Computed values

r2SCAN run on Mn1 Sc2 Si2 in P4/mbm, no. 127 finished: largest atomic moment = 3.46 μB, magnetisation = 0.00 T, size of the spin polarisation at Fermi level = 0.0 %, lead of parallel spins over the best other order = -98 meV per magnetic atom